Calculated properties

Calculations on a freestanding sheet of KSnFBr₂ [P2₁/m, monoclinic] (2 ML) with LDA yield a directionally averaged hole effective mass (harmonic mean) of 0.913 m0.

Calculations on Cu2CdSiS2Se2 [Fmm2] with r2SCAN yield a directionally averaged hole effective mass (harmonic mean) of 0.458 m0.

With TASK, we obtain for Rb₂Cu₂HfTe₄ [C222, orthorhombic] a directionally averaged hole effective mass (harmonic mean) of 1.000 m0.

Calculations on Lu8O8H5F3 [R3m] with r2SCAN yield a directionally averaged hole effective mass (harmonic mean) of 2.249 m0 and a mixing energy relative to LuOF and LuOH in the R3̄m structure of 11.61 meV/atom.

With r2SCAN, we obtain for AuGaSe2 [P42/m] a directionally averaged hole effective mass (harmonic mean) of 0.755 m0.

With PBEsol, we obtain for SiGeO₄ [C2, monoclinic] (remark: doubtful) a directionally averaged hole effective mass (harmonic mean) of 3.865 m0.

With mTASK, we obtain for Cd₄As₃P₅ [P1, triclinic] a directionally averaged hole effective mass (harmonic mean) of 0.603 m0.

With PBEsol, we obtain for Zn₃SSeTe [Imm2, orthorhombic] a directionally averaged hole effective mass (harmonic mean) of 0.232 m0, a GH of 28.13 GPa, a Young's modulus (Voigt–Reuss–Hill average) of 73.45 GPa, a νH of 0.305 and a polycrystalline P-wave velocity of 4.380 km s⁻¹.

With PBEsol, we obtain for Pb₂Hg₂SeS₃ [P3m1, trigonal] a directionally averaged hole effective mass (harmonic mean) of 0.736 m0 and a mixing energy relative to PbHgS₂ and PbHgSe₂ in the P3m1 structure of 3.417 meV/atom.

Calculations on Ba2AgSbO6 [I4/m] with MS0 (remark: doubtful) yield a directionally averaged hole effective mass (harmonic mean) of 2.206 m0.

With r2SCAN, we obtain for CaPb₄S₅ [Immm, orthorhombic] a directionally averaged hole effective mass (harmonic mean) of 0.232 m0.

With optB88-vdW, we obtain for Hf₂Pt₂S₃Se₅ [Cm, monoclinic] a directionally averaged hole effective mass (harmonic mean) of 0.378 m0.

Calculations on Bi2S2Te [R-3m] with r2SCAN+D3(BJ) yield a directionally averaged hole effective mass (harmonic mean) of 0.937 m0.

Calculations on K₂NaLiTe₂ [P4̄m2, tetragonal] with TASK (remark: doubtful) yield a directionally averaged hole effective mass (harmonic mean) of 1.070 m0.

With PBEsol, we obtain for Zn₄STeSe₂ [Pm, monoclinic] a directionally averaged hole effective mass (harmonic mean) of 0.244 m0, a median energy of optical transitions of 5.105 eV and a mixing energy relative to Zn₄STe₃ and Zn₄SSe₃ in the R3m structure of 11.41 meV/atom.

With SOGGA11, we obtain for Lu₆TeO₁₂ [R3̄, rhombohedral] a directionally averaged hole effective mass (harmonic mean) of 2.475 m0.